| compound | symmetry | case | method | remark | result |
|---|---|---|---|---|---|
| BaSrLi | I4mm | - | r2SCAN meta-GGA | - | volume per atom 48.3 A^3/atom |
| La2Rh3Ge | R-3m | -3% biaxial strain parallel to (0001) | PET-OMat-S (machine-learned potential) | without LO-TO splitting | highest phonon wavenumber at q = 0 (without LO–TO splitting) 250 cm-1 |
| Cs2HfBrI5 | I4mm | - | HSE06 hybrid DFT | - | calculated band gap Eg 3.12 eV |
| RhTeS2 | C2/m | +0.8% biaxial strain parallel to (001) | r2SCAN meta-GGA | - | d_max from Rh to its first coordination shell 2.385 Å; ε⊥ (normal to the (001) plane) -0.362 % |